DFT results

1. Nb3SnC [Cmcm]: DFT-r2SCAN formation enthalpy -0.45 eV per atom